DFT results

## tetragonal Cu<sub>2</sub>PSe<sub>4</sub> in I-42m, Te-for-Se substitution, sublattice concentration 1/20
PET-MAD-S 1.6 (machine-learned potential) results
substitution energy: 0.35 eV

## orthorhombic Ru<sub>5</sub>V<sub>3</sub> in Pbam, Hf-for-vanadium substitution (8-fold site), sublattice concentration 1/12
HSE results
remark: doubtful: it includes the strain energy of another functional's geometry
substitution energy: 0.68 eV

## monoclinic Al<sub>5</sub>Ni<sub>2</sub>Co<sub>2</sub>Ru in Cm, Ag-for-Co substitution (14-fold site), sublattice concentration 1/6
HSE results
remark: doubtful
substitution energy: 1.52 eV

## rhombohedral Al<sub>2</sub>Ga<sub>5</sub>InAs<sub>8</sub> in R3m, Si-for-Al substitution (site 1 of 2), sublattice concentration 1/6
LDA results
remark: doubtful: it includes the strain energy of another functional's geometry
substitution energy: 1.72 eV

## tetragonal Zr<sub>4</sub>YN<sub>4</sub> in I4/m, C-for-N substitution, sublattice concentration 1/16
HSE results
substitution energy: 1.45 eV

## tetragonal perovskite TiPbO<sub>3</sub>, Ag-for-Ti substitution, sublattice concentration 1/8
r2SCAN+rVV10 results
substitution energy: 11.81 eV

## orthorhombic Cu<sub>4</sub>ScLa in Cmmm, Fe-for-Cu substitution, sublattice concentration 1/16
optB88-vdW results
remark: doubtful: it includes the strain energy of another functional's geometry
substitution energy: 1.00 eV

## orthorhombic GaRu<sub>2</sub>Y<sub>5</sub> in Fmmm, Ge-for-Ga substitution, sublattice concentration 1/4
HSE results
substitution energy: -0.53 eV

## stannite ZnCu<sub>2</sub>GeTe<sub>4</sub>, Pd-for-Cu substitution, sublattice concentration 1/10
r²SCAN results
substitution energy: 0.31 eV

## Ca2Ag in I4/mmm, Mg substituting for Ag, 1 in 9
rMS-RPBEl results
remark: doubtful: it includes the strain energy of another functional's geometry
substitution energy: 0.62 eV

## orthorhombic CuYO<sub>3</sub> in Pnma, Hf-for-Y substitution, sublattice concentration 1/8
GAM results
remark: doubtful: it includes the strain energy of another functional's geometry
substitution energy: -1.01 eV

## rhombohedral Al<sub>4</sub>AgYGe<sub>2</sub> in R-3m, Cu-for-Ag substitution, sublattice concentration 1/4
r²SCAN results
substitution energy: -0.80 eV

## trigonal Sn<sub>2</sub>Zr<sub>2</sub>S<sub>5</sub>Se<sub>3</sub> in P3m1, As-for-S substitution (site 4 of 5), sublattice concentration 1/20
rVV10 results
substitution energy: 2.65 eV

## CsCl-type RuV, Au-for-vanadium substitution, sublattice concentration 1/16
HSE results
substitution energy: -0.63 eV

## Ni3InSnSe2 in R-3m, P substituting for Se, 1 in 8
LAK results
remark: doubtful: it includes the strain energy of another functional's geometry
substitution energy: 0.03 eV

## trigonal PtSn<sub>4</sub>S<sub>8</sub>Se<sub>2</sub> in P3m1, Bi-for-Se substitution (next to 3 Pt), sublattice concentration 1/6
SCAN+rVV10 results
remark: doubtful: it includes the strain energy of another functional's geometry
substitution energy: 1.19 eV

## orthorhombic SnIr<sub>2</sub>LaGe in Cmme, Pt-for-Ir substitution (5-fold site), sublattice concentration 1/12
MACE-MPA-0 (machine-learned potential) results
substitution energy: -0.66 eV

## orthorhombic Pb<sub>4</sub>SSe<sub>2</sub>Te in Cmmm, As-for-Se substitution, sublattice concentration 1/8
HSE results
remark: doubtful: it includes the strain energy of another functional's geometry
substitution energy: 1.87 eV

## tetragonal Al<sub>4</sub>PdPt<sub>3</sub>Ca<sub>2</sub> in P-4m2, Ag-for-Pt substitution (4-fold site), sublattice concentration 1/12
r²SCAN results
substitution energy: 2.09 eV

## orthorhombic HgSn<sub>2</sub>PbTe<sub>4</sub> in Pmmm, Cu-for-Sn substitution, sublattice concentration 1/8
PET-OMat-S (machine-learned potential) results
substitution energy: 1.14 eV

## tetragonal PtTl<sub>2</sub>Cl<sub>4</sub>Br<sub>2</sub> in I4/mmm, Bi-for-Pt substitution, sublattice concentration 1/4
OFR2 results
remark: doubtful: it includes the strain energy of another functional's geometry
substitution energy: -0.52 eV

## trigonal MnCaF<sub>6</sub> in P312, Sr-for-Ca substitution, sublattice concentration 1/6
r²SCAN results
substitution energy: -0.04 eV

## tetragonal SnZn<sub>2</sub>Se<sub>4</sub> in I-4, vanadium-for-Sn substitution, sublattice concentration 1/5
r²SCAN results
substitution energy: -0.37 eV

## WAl4 in Cm, Sb substituting for W (11-fold site), 1 in 6
r²SCAN results
substitution energy: 2.88 eV

## trigonal CV<sub>2</sub> in P-3m1, Y-for-vanadium substitution, sublattice concentration 1/18
r²SCAN results
substitution energy: 3.03 eV

## trigonal SnCu<sub>2</sub>SrSb<sub>2</sub> in P-3m1, P-for-Sb substitution, sublattice concentration 1/8
GGA-PBEsol results
substitution energy: -0.28 eV

## La4NS3Cl3 in P63mc, P substituting for N, 1 in 4
GGA-PBEsol results
substitution energy: 3.19 eV

## ZnIn6GeN8 in Pm, Al substituting for In (site 6 of 6), 1 in 12
r²SCAN results
substitution energy: -2.80 eV

## La3Ir2 in R-3, Ba substituting for La (14-fold site), 1 in 18
HSE results
substitution energy: 1.13 eV

## hexagonal GaTe, Mn-for-Te substitution, sublattice concentration 1/16
rVV10 results
substitution energy: 2.94 eV

## PtSeTe in C2/m, Ga substituting for Pt (next to 6 Se), 1 in 12
TM results
remark: doubtful: it includes the strain energy of another functional's geometry
substitution energy: -0.62 eV

## tetragonal SnGe in P-4m2, Sb-for-Sn substitution (site 1 of 2), sublattice concentration 1/16
vdW-DF-cx results
remark: doubtful: it includes the strain energy of another functional's geometry
substitution energy: 0.26 eV